{"compound": "adsorbate-free Cu(111)", "system": "one impact of a neutral 25 eV Kr atom, incident along the normal, aimed at a point 0.1 Å from the highest Cu atom, on a line that passes 0.10 Å from Cu at the top and 1.36 Å from Cu 2.1 Å below the top, slab at 0 K", "method": "r²SCAN molecular dynamics", "remark": "one trajectory, not a mean", "final Ek(remaining atoms) at t = 602 fs [eV]": 2.99, "potential energy change at the end of the simulation (602 fs) [eV]": 5.79, "energy dissipated by the damping representing the surrounding solid by the end of the 602 fs run [eV]": 15.50}
{"compound": "Si(111), with one H on each top Si atom", "system": "one impact of a neutral 25 eV Ar atom, incident along the normal, on a line that passes 1.72 Å from H 1.5 Å above the top and 1.72 Å from Si at the top, slab at 0 K", "method": "r²SCAN molecular dynamics", "remark": "one trajectory, not a mean", "final Ek(remaining atoms) at t = 533 fs [eV]": 4.87, "potential energy change at the end of the simulation (533 fs) [eV]": 11.11, "energy dissipated by the damping representing the surrounding solid by the end of the 533 fs run [eV]": 9.15}
{"compound": "adsorbate-free Ru(0001)", "system": "one impact of a neutral 35 eV Ar atom, incident along the normal, aimed at a point 0.1 Å from the highest Ru atom, on a line that passes 0.10 Å from Ru at the top and 1.48 Å from Ru 2.0 Å below the top, slab at 0 K", "method": "r²SCAN molecular dynamics", "remark": "one trajectory, not a mean", "final Ek(remaining atoms) at t = 662 fs [eV]": 3.81, "potential energy change at the end of the simulation (662 fs) [eV]": 8.69, "energy dissipated by the damping representing the surrounding solid by the end of the 662 fs run [eV]": 13.36}
{"compound": "β-Si3N4(0001) with 6.0 F per nm² alongside 6.0 NH per nm²", "system": "one impact of a neutral 25 eV Ar atom, incident along the normal, aimed at a point 0.1 Å from the highest Si atom, on a line that passes 0.93 Å from F 1.1 Å above the top and 0.10 Å from Si 0.1 Å below the top, slab at 0 K", "method": "r²SCAN molecular dynamics", "remark": "one trajectory, not a mean", "final Ek(remaining atoms) at t = 269 fs [eV]": 4.94, "potential energy change at the end of the simulation (269 fs) [eV]": 5.86, "energy dissipated by the damping representing the surrounding solid by the end of the 269 fs run [eV]": 11.74}